DFT results

gas-phase ion-pair formation e⁻ + HfF2(NMe2)2 → HfF(NMe2)2⁺ + F⁻ + e⁻ by B2GP-PLYP-D3(BJ)//ωB97X-D3(BJ) (remark: not checked against measurements) -> 0 K thermochemical threshold energy 9.54 eV
amorphous oxide of In and Zn in the atomic ratio 1:5, In atom (bonded to 5 O; 3.49 Å from the defect) at an O vacancy holding one H (charge -1; as H on metal; the missing O was bonded to 3 In; nearest metals In at 2.1 Å, In at 2.1 Å, In at 2.3 Å, In at 3.5 Å and Zn at 3.5 Å) by HSE06 on r2SCAN geometries (remark: such values missed their lab check, which had only other elements; a learned potential made the glass; it may ionize in a larger cell; metals trap two of the electrons, and in HSE06 such forms are almost never as stable as charge +1) -> ¹¹⁵In quadrupolar coupling constant C_Q 325 MHz
NH3 adsorbed on Mo(110) precovered with 1.7 C6H6 per nm², 1.75 nm² cell by rev-vdW-DF2 -> q_ads (Bader) 0.02 e, work-function difference between the surface with and without the adsorbate -0.21 eV, top harmonic vibrational frequency of the adsorbed species 3418 cm-1
Ge-doped Pca21 ZrO2, 6.25% of cation sites, with (010)-layered dopants occupying adjacent cation planes in sequence, no applied stress or strain, modeled with a Zr30Ge2O64 cell by r2SCAN (remark: not checked against measurements) -> lattice constant a 5.305 Å, b 5.063 Å, unit-cell parameter c 5.088 Å
pseudomorphic Ir overlayer on Pd(111) by r2SCAN+rVV10 (remark: this method missed its lab check on wetting; the slab's magnetism may be an artefact) -> energy change per atom on transferring metal from its unstrained bulk to monolayer 1 (negative when it wets) 0.64 eV, Δγ = (EML/sub − E_sub − N E_bulk)/A 1.57 J m-2, adsorption energy per atom of the first monolayer, free-atom reference (positive = exothermic) 6.94 eV, first-monolayer subsurface energy relative to the surface overlayer, per atom (negative if burial is favoured) -0.30 eV
trifluoroacetylacetone (enol) adsorbed on Si(100)-(2×1), with one H on each dimer atom, coverage 0.85 per nm², intact by HSE06-D3//r2SCAN+rVV10 (remark: not checked against measurements; at best metastable, as a reacted form is lower in r2SCAN+rVV10) -> adsorption energy E_ads (negative = exothermic) -0.39 eV
Al [Fm-3m], freestanding nanowire (growth direction [110], diameter 1 nm), 14 atoms per unit cell, T = 300 K, transport along the wire axis by r2SCAN (remark: not checked against measurements) -> G_ball 16.0 G₀, G_ballistic/A 1.58 ×10¹⁵ S/m², ballistic conductance per unit area normalised by its bulk value 1.15, ratio of electrical conductivity to that of the bulk for a common constant relaxation time 0.926
gaseous CoCl2(py), name: dichloro(pyridine)cobalt by ωB97X-D3(BJ) -> vibrational zero-point energy 2.566 eV
amorphous HfO2 with 6.7×10¹⁴ OH/cm², reaction O-H* + AlMe2(OiPr) → O-AlMe(OiPr)* + CH4 (first ligand exchange), surface cell area 1.19 nm² by RPBE//r2SCAN+rVV10 (remark: not checked against measurements; one patch of a glass that a learned potential made) -> E_ads before reaction (negative = bound) -0.49 eV, reaction energy after desorption of the gaseous product, relative to the separated reactants -1.57 eV, energy of the separated products relative to the separated reactants, at the best site found -2.21 eV, reaction energy from separated reactants to adsorbed products, before desorption -1.26 eV, energy required to desorb the gaseous product -0.31 eV
B-Ta2O5, Cr dopant on a Ta site (Cr_{Ta}) by HSE06 (remark: this method missed its lab check on levels) -> 300 K emission peak width (FWHM) for capture of a CBM electron by the -1 charge state 0.81 eV
aqueous HCl + Zr(OH)3(OHf(OH)3) reaction that gives HfCl(OH)3 + Zr(OH)4, un-ionized molecules at 1 M in pure water, without explicit solvation by r2SCAN-D4/SMD//B3LYP-D4 (remark: checked against only a few measurements) -> G(products) − G(reactants) at 25 °C -37.9 kJ mol⁻¹
the (10-15)[1-210] symmetric tilt grain boundary in hcp Re by RPBE (remark: not checked against measurements; may depend on the cell's size) -> work of separation of the interface 4.47 J m-2